Simulation summary

(CH<sub>3</sub>)<sub>3</sub>CNH<sub>2</sub> on the (0001) surface of ruthenium precovered with 7.9 NH species per nm², 1.02 nm² surface supercell by r²SCAN+rVV10//rev-vdW-DF2 (remark: the same calculation in rev-vdW-DF2 missed its lab check on clean surfaces; the layer rearranges into a higher form than its reference, and a lower one may exist) -> adsorption energy (negative if bound) -1.12 eV, change in adsorption energy from the clean surface (positive if weaker) 0.53 eV